According to PBEsol, MnNaO₅P in P1̄, No. 2 (+4.5% shear deformation between [001] and [010]) has a maximum site-projected spin moment of 2.374 μB, an energy difference ΔE with respect to the unstrained lattice of 2.284 meV/atom and a σ_shear of 1.610 GPa.
At the r²SCAN+D3(BJ) level, Ni₂SSe₃ in C2/m, No. 12 (ordered, space group C2/m, 29% unlike pairs) shows a DOS near EF (about ±0.4 eV) of 0.445 states/eV per atom and an energy relative to the C2/m ordering with 42% unlike pairs of -1.587 meV/atom.
At the PBEsol+SOC level, CdZnTe2 in P-4m2 (+3% uniaxial strain along [110]) shows a me* of 0.04 m_e.
According to HSE12s, MgO₁₂V₅ in C2, No. 5 (ε_[100] = -2%, uniaxial) has an average volume per atom of 13 Å³/atom.
According to AM05, O₆Pb₂TaZr in Fm3̄m, No. 225 has an average volume per atom of 14 Å³/atom.
According to r²SCAN, AlCo₂Ru₂Ti₂Zn in P4̄m2, No. 115 has a DOS near EF (about ±0.2 eV) of 0.658 states/eV per atom, a modulus of rigidity (Hill average) of 96.37 GPa, an E_Hill of 250.8 GPa, an elastic constant C11 of 340.1 GPa, an elastic constant C12 of 139.6 GPa and an elastic constant C13 of 150.1 GPa.
According to PBEsol+D3(BJ), chalcopyrite magnesium silicon arsenide has an absorption edge at α = 10 μm⁻¹ of 2.233 eV, a reflectivity R(λ = 589 nm) of 38.80 %, an index of refraction at 589 nm of 4.295, an extinction coefficient at 589 nm of 0.183, an index of refraction at 193 nm of 1.347 and an extinction coefficient at 193 nm of 2.558.
At the HSE06 level, AgAl₃Ba in I4mm, No. 107 shows an average volume per atom of 24 Å³/atom.
According to PBEsol, AgBa₂O₆Sb in I4/m, No. 87 (ε_[001] = -2.4%, uniaxial) has an energy difference ΔE with respect to the unstrained lattice of 1.990 meV/atom and a stress along the uniaxial loading direction (positive for tension) of -1.832 GPa.
According to LDA+SOC, CoCuP in F4̄3m, No. 216 (at the lattice parameters of CoCuAs) has a net spin moment of 0.0 μB per atom.
At the PET-OMat-S (machine-learned potential) level, CaSb₂Sc in I4/mmm, No. 139 (biaxially strained by +3.6% in the (001) plane) shows an average volume per atom of 30 Å³/atom.
At the PBEsol level, Al₅NbW₂ in I4/mmm, No. 139 shows an elastic constant C33 of 253.2 GPa, an elastic constant C44 of 98.12 GPa and a ν (Hill average) of 0.338.